Simulation summary

Within rev-vdW-DF2, CH3O(ads) on RhAl(110) with Al/Rh termination (remark: this method missed its lab check) is found to have an energy of formation from CH4(g), H2O(g) and H2(g) of 0.26 eV.